With DFT (PBEsol), we obtain for La₂MgO₂ (lanthanum magnesium oxide) (space group #139) (remark: doubtful) an out-of-plane (c-axis) ρλ product of 32.85 10⁻¹⁶ Ω m².